First-principles data

According to DFT-r2SCAN, Hf3ZrRu4 (Fmmm) has a calculated E_gap of 0.00 eV.